crystal; system; method; remark; result
clean Si(001)-2×1; "reaction GeH3SiH3(g) → GeH3* + SiH3* (dissociative adsorption; the two halves go to opposite ends of two neighbouring dimers) at whichever two nearby dimer atoms give the lowest path (bare Si and bare Si), 2.36 nm² cell"; HSE06-D3(BJ)//r²SCAN+rVV10; not checked against measurements; "adsorption energy before reaction (negative if bound) -0.91 eV; reaction energy (from the separated reactants to the product, at the best site found) -2.75 eV"
Si₀.₇₅Ge₀.₂₅(001)-(2×1), clean surface; reaction SiH2Cl2(g) → SiHCl2* + H* (dissociative adsorption) at the two atoms of one dimer (bare Si and bare Si), A = 2.41 nm² per surface cell; r²SCAN+rVV10; "not checked against measurements; one random arrangement of the alloy"; "adsorption energy before reaction (negative if bound) -0.44 eV; reaction energy (from the separated reactants to the product) -2.35 eV"
H-passivated Ge(110); "reaction SiH2Cl2(g) + H* → SiH2Cl* + HCl(g) (exchange with a surface group; the two bonds swap partners) at a surface Ge atom, A = 1.36 nm² per surface cell"; HSE06-D3(BJ)//r²SCAN+rVV10; not checked against measurements; "adsorption energy before reaction (negative if bound) -0.37 eV; reaction energy (from the separated reactants to the separated products) 0.36 eV; reaction energy (from the separated reactants to the adsorbed products, before desorption) 0.17 eV; desorption energy of the gaseous product 0.19 eV"
α-Al₂O₃ (0001), clean surface; ligand transfer O* + SiF4 → O-SiF3* + F*, which hands F to a top Al atom (originally bonded to 3 O), surface area of 1.37 nm² per cell; HSE06-D3(BJ)//r²SCAN+rVV10; not checked against measurements; "adsorption energy before reaction (negative if bound) -2.20 eV; reaction energy (from the separated reactants to the product) -3.18 eV"
amorphous SiO2 with 4.1 F per nm²; etch step (*O)2SiF2 + CH3F(g) → (*O)SiF3 + *OCH3 (CH3F breaking the Si-O back bond), at the Si that starts bonded to F at 1.56, F at 1.58, O at 1.60 and O at 1.61 Å, whose 1.61 Å bond breaks, 1.45 nm² cell; RPBE//r²SCAN+rVV10; "not checked against measurements; one patch of a glass that a learned potential made; one site of one small amorphous model; the surface is metastable, as it has a lower form"; "adsorption energy before reaction (negative if bound) 0.26 eV; reaction energy (from the separated reactants to the product) 0.37 eV"
stepped (000-1) surface of 4H-SiC (bilayer step height), all other surface sites capped by H; "reaction SiH3CH3(g) → SiH2CH3* + H* (dissociative adsorption; SiH2CH3 goes to the C atom and H to the Si atom) at an atom of a step's edge and the lower terrace's nearest (bare Si and bare C), A = 2.62 nm² per surface cell"; rev-vdW-DF2//r²SCAN+rVV10; not checked against measurements; "adsorption energy before reaction (negative if bound) -0.69 eV; reaction energy (from the separated reactants to the product) -2.61 eV; reaction energy (from the separated reactants to the product, at the best site found) -3.33 eV"
Ru(0001), with a quarter layer of O in hcp hollows (2×2); reaction Ru(EtCp)2 → Ru(EtCp)* + EtCp* (dissociative adsorption), 1.01 nm² cell; r²SCAN+rVV10; not checked against measurements; "adsorption energy before reaction (negative if bound) -1.56 eV; reaction energy (from the separated reactants to the product) -1.45 eV; reaction energy (from the separated reactants to the product, at the best site found) -1.89 eV"
F/H-terminated AlN(10-10) (one F per surface Al, one H per surface N); etch step *AlF + *NH + HF(g) → *AlF-F + *NH-H (HF splitting its H-F bond over AlF and NH), simulation cell of 0.93 nm²; rev-vdW-DF2//r²SCAN+rVV10; not checked against measurements; "adsorption energy before reaction (negative if bound) -0.46 eV; reaction energy (from the separated reactants to the product) 0.99 eV"
H-terminated GaN(0001); "reaction AlCl3(g) + H* → AlCl2* + HCl(g) (exchange with a surface group; the molecule's Cl atom bonds to the surface group's H atom, and the rest of the molecule stays on the surface) at a surface Ga atom, H-covered to 0.75 monolayer, 1.05 nm² periodic surface cell"; RPBE//r²SCAN+rVV10; not checked against measurements; "adsorption energy before reaction (negative if bound) -0.57 eV; reaction energy (from the separated reactants to the separated products) 0.60 eV; reaction energy (from the separated reactants to the adsorbed products, before desorption) 0.54 eV; desorption energy of the gaseous product 0.06 eV"
alpha-AlF₃ (01-12) slab with one surplus AlF₃ formula unit on the surface; ligand transfer F* + AlCl(CH3)2 → CH3* + AlFCl(CH3), which hands CH3 to the added Al atom (originally bonded to 5 F), surface area of 1.92 nm² per cell; RPBE//r²SCAN+rVV10; not checked against measurements; "adsorption energy before reaction (negative if bound) -1.02 eV; reaction energy (from the separated reactants to the separated products) -0.19 eV; reaction energy (from the separated reactants to the adsorbed products, before desorption) -0.04 eV; desorption energy of the gaseous product -0.15 eV"
adsorbate-free W(110); reaction SiMe3(NMe2) → SiMe3* + NMe2* (dissociative adsorption), A = 1.13 nm² per surface cell; rev-vdW-DF2//r²SCAN+rVV10; not checked against measurements; "adsorption energy before reaction (negative if bound) -1.11 eV; reaction energy (from the separated reactants to the product) -2.18 eV"
uncovered monoclinic HfO₂(-111); reaction SiMe3Cl → SiMe3* + Cl* (dissociative adsorption), A = 1.31 nm² per surface cell; ωB97M-V//r²SCAN+rVV10; not checked against measurements; "adsorption energy before reaction (negative if bound) -0.91 eV; reaction energy (from the separated reactants to the product) -2.37 eV"
unmodified (10-10) surface of B4-type (wurtzite) ZnO; ligand transfer O* + Hacnac → O-H* + acnac* (acnac = 4-iminopent-2-en-2-olate), which hands acnac to a top Zn atom (originally bonded to 3 O), surface area of 1.34 nm² per cell; rev-vdW-DF2//r²SCAN+rVV10; not checked against measurements; "adsorption energy before reaction (negative if bound) -1.56 eV; reaction energy (from the separated reactants to the product) -1.35 eV; reaction energy (from the separated reactants to the product, in the surface's lowest form found) -1.87 eV"
β-Si₃N₄(0001) with mixed NH₂ (6.0 per nm²) and NH (6.0 per nm²) termination; reaction N-H* + Zr(NMe2)4 → N-Zr(NMe2)3* + HNMe2 (first ligand exchange), A = 1.50 nm² per surface cell; r²SCAN+rVV10; not checked against measurements; "adsorption energy before reaction (negative if bound) -0.94 eV; reaction energy (from the separated reactants to the separated products) -0.67 eV; reaction energy (from the separated reactants to the adsorbed products, before desorption) -0.80 eV; desorption energy of the gaseous product 0.13 eV"
HfF4(100); ligand transfer F* + SOCl2 → Cl* + SOFCl, which hands Cl to a top Hf atom (originally bonded to 6 F), 1.52 nm² cell; RPBE//r²SCAN+rVV10; not checked against measurements; "adsorption energy before reaction (negative if bound) 0.24 eV; reaction energy (from the separated reactants to the separated products) 0.37 eV; reaction energy (from the separated reactants to the adsorbed products, before desorption) 0.97 eV; desorption energy of the gaseous product -0.60 eV"
(101) facet of anatase TiO₂, fluorinated with 10.3 F per nm²; ligand transfer F* + Si(CH3)4 → CH3* + SiF(CH3)3, which hands CH3 to a top Ti atom (originally bonded to 4 O and 2 F), surface area of 1.16 nm² per cell; HSE06-D3(BJ)//r²SCAN+rVV10; not checked against measurements; "adsorption energy before reaction (negative if bound) -0.45 eV; reaction energy (from the separated reactants to the separated products) 0.20 eV; reaction energy (from the separated reactants to the adsorbed products, before desorption) -0.24 eV; desorption energy of the gaseous product 0.44 eV"
H-covered Si(001)-2×1, with one Ge atom just under the site; "reaction Si2H6(g) + H* → SiH3* + SiH4(g) (exchange with a surface group; the molecule's Si atom gives one of its own H atoms to the leaving group, and takes the surface's) at a surface Si atom, 2.36 nm² cell"; rev-vdW-DF2//r²SCAN+rVV10; not checked against measurements; "adsorption energy before reaction (negative if bound) -0.35 eV; reaction energy (from the separated reactants to the separated products) -0.32 eV; reaction energy (from the separated reactants to the adsorbed products, before desorption) -0.46 eV; desorption energy of the gaseous product 0.13 eV"
otherwise bare AlAs(110); "reaction AsH3(g) + CH3* → AsH2* + CH4(g) (exchange with a surface group; the molecule's H atom bonds to the surface group's C atom, and the rest of the molecule stays on the surface) at a surface Al atom, neighbouring As capped by H, 1.36 nm² simulation cell"; RPBE//r²SCAN+rVV10; not checked against measurements; "adsorption energy before reaction (negative if bound) -0.28 eV; reaction energy (from the separated reactants to the separated products) -0.36 eV; reaction energy (from the separated reactants to the adsorbed products, before desorption) -0.20 eV; desorption energy of the gaseous product -0.15 eV"